Calculated properties

Within r2SCAN, LiNaPo (space group P4/nmm) is found to have a lattice parameter a of 4.641 Å and a lattice constant c of 7.543 Å.
Within PET-OMAD-S (machine-learned potential), neutral Ag_Ga in GaAgSc (space group P6̄m2) (36-atom host supercell, chemical potentials taken from the elemental phases) is found to have a formation enthalpy of 1.09 eV.
Te_As (site 2 of 3) in Al₂Ga₅PAs₆ (space group I4̄m2) (substitution level 1/12) was studied in r2SCAN, where its lattice parameter a equals 4.025 Å, its lattice constant c equals 39.81 Å, its ⟨dNN⟩ (dopant site, 4-fold coordination) equals 2.688 Å and its relative change in volume per atom equals 2.694 %.
Within r2SCAN, neutral Oᵢ in Ga₅N₂As₃ (space group C2) (cell size N_atoms = 30) is found to have a maximum displacement of a host atom from its unrelaxed position of 0.401 Å.
Ta₂PtS₆ (space group C2/m) was studied in r²SCAN+D3(BJ), where its E_form equals -1.07 eV atom⁻¹.
Within HSE06, the (100) surface of Au₈Pd₃ (space group C2/m) (8.6 Å thin film) is found to have a work function φ of 5.13 eV.
The (110) surface of AlCo₃ (space group Fm3̄m) (5.9 Å thin film) was studied in PBEsol, where its calculated E_gap equals 0.00 eV.
Within HSE12s, the (111) surface of PdNa₂H₆ (space group Fm3̄m) (12.5 Å thin film) is found to have an IP of 6.41 eV.
A neutral V-on-Nb antisite (site 2 of 2) in VNbO4 (space group Cm) (36-atom cell) was studied in HISS, where its total magnetic moment per cell equals 12 μ_B and its largest atomic spin magnetic moment equals 1.555 μ_B.
Ga substituting for Sn (site 1 of 3) in AuSn4Sb3 (space group Pmn21) (1 in 16) was studied in r²SCAN+SOC, where its density of electronic states g(E) within roughly 0.4 eV on either side of the Fermi level equals 0.190 states/eV per atom.
Within r2SCAN, As_Ru in B2 ruthenium aluminide (space group Pm3̄m) (12.5% As-doped) (remark: doubtful: the k-mesh, or the interpolation on it, may be too coarse) is found to have a density of electronic states g(E) within roughly 0.4 eV on either side of the Fermi level of 0.520 states/eV per atom.
Within PBEsol, Fe_Mn in sodium permanganate (NaMnO₄) (space group P2₁/c) (substitution level 1/4) is found to have a total magnetic moment per cell of 1 μ_B and a largest atomic spin magnetic moment of 0.579 μ_B.
Within RPA@r²SCAN, V6CoPd (space group Pm-3) is found to have an energy of mixing ΔE_mix (reference states: V₃Co and V₃Pd, both in space group Pm3̄n) of -7.944 meV/atom.
Within r2SCAN, Cl_Te (next to 2 Cd and 2 Zn) in Zn₃CdTe₄ (space group P4̄m2) (substitution level 1/16) is found to have a lattice parameter a of 4.365 Å, a lattice constant c of 12.60 Å, a ⟨dNN⟩ (dopant site, 4-fold coordination) of 2.720 Å and a relative change in volume per atom of -0.448 %.
AgRuO₄ (space group I4₁/a) was studied in r2SCAN (remark: doubtful), where its average bond length from Ru to its 4 closest atoms equals 1.748 Å.
Within LDA, CoAsTe (space group P2₁3) (remark: doubtful: it includes the strain energy of another functional's geometry) is found to have an E_form of -0.34 eV atom⁻¹.
Se_N in Co₂CaB₂N (space group I4/mmm) (substitution level 1/5) was studied in AM05, where its density of electronic states g(E) within roughly 0.4 eV on either side of the Fermi level equals 0.743 states/eV per atom, its spin polarization near EF equals -3.69 %, its total magnetic moment per cell equals 0.306 μ_B and its largest atomic spin magnetic moment equals 0.075 μ_B.
The (100) surface of U2SbN2 (space group I4/mmm) (7.6 Å film) was studied in PBEsol+D3(BJ)-ATM, where its γ_surf equals 1.95 J/m².
NiCoFeB₃ (space group Cm) was studied in r2SCAN, where its lattice parameter a equals 7.263 Å, its lattice constant b equals 2.897 Å and its lattice constant c equals 8.919 Å.
Within MACE-MPA-0 (machine-learned potential), the (100) surface of TiV5 (space group Cmmm) (4.3 Å film) is found to have a γ_surf of 2.14 J/m².
Within r2SCAN, neutral Hg_Cd in ZnHg₂CdTe₄ (space group P4̄2m) (32-atom host supercell, chemical potentials taken from the elemental phases) is found to have a formation enthalpy of 0.73 eV.
Within r²SCAN+D3(BJ), V₂NbS₆ (space group P3̄1m) is found to have a V/N of 18.3 A^3/atom.
Within r2SCAN, TiNi (space group P31m) is found to have a density of electronic states g(E) within roughly 0.4 eV on either side of the Fermi level of 0.898 states/eV per atom, a spin polarization near EF of 24.70 % and a largest atomic spin magnetic moment of 0.413 μ_B.
Within r²SCAN+rVV10, S substituting for O (site 3 of 3) in La2ZnPtO6 (space group P21/c) (1 in 24) is found to have a substitution energy E_sub of 3.05 eV.